Computed values

reaction Ru(C6H6)(chd)* → Ru(C6H6)* + chd* on Ru/Si-terminated CsCl-type RuSi(110), chd: 1,3-cyclohexadiene by rev-vdW-DF2 (remark: this method missed its lab check; only an estimate, as no saddle converged) -> activation barrier from the adsorbed reactant 3.03 eV, energy of the transition state relative to the gas-phase reactant 2.19 eV
amorphous SiO2 with 4.1 OH per nm², reaction O-SiH2(NHtBu)* + H2O → O-SiH2(OH)* + tBuNH2 (co-reactant's ligand exchange; following O-H* + SiH2(NHtBu)2 → O-SiH2(NHtBu)* + tBuNH2; the grafted Si is bonded to one O of the surface), 1.45 nm² cell by rev-vdW-DF2//r2SCAN+rVV10 (remark: r2SCAN+rVV10 missed its lab check on barriers; a higher saddle may lie on the way; one patch of a glass that a learned potential made) -> activation barrier (from the adsorbed state) 0.25 eV, transition-state energy (relative to the separated reactants) -0.20 eV, overall barrier (largest rise from any state to a later one, desorption included) 0.25 eV